Calculated properties

Th₃CsN₄ in R-3m by r2SCAN+rVV10 → B0 109 GPa